[MACE-MPA-0 (machine-learned potential)] AsBeRb (P-6m2): V/N = 25.1 Å3/atom